Simulation summary

[DD-PBE0 on HSE06 geometries] wurtzite GaN (P63mc, hexagonal), rhenium-for-gallium substitution, charge +3, spin 1/2, about Cs symmetry, nucleus: Ga with 4 N at 1.91 to 2.09 Å, 3.29 Å from the atom with the most spin (remark: the isotropic part lacks core polarization): gallium-69 contact hyperfine constant = 5.59 MHz, ⁶⁹Ga anisotropic hyperfine parameter b (A∥ = a + 2b) = 0.53 MHz